| Compound | Symmetry | Theory | Remark | Conduction-band effective mass [m₀] |
|---|---|---|---|---|
| Al$_3$P$_2$As | Imm2 | r²SCAN | doubtful | 0.32 |
| Al6P4SbAs | Cm | PBEsol+D3(BJ) | doubtful | 0.31 |
| ordered Sc$_{0.5}$In$_{0.5}$N | P4/mmm | LAK | - | 0.15 |
| ScBiAl$_2$O$_6$ | R3 | GGA-PBEsol | - | 0.82 |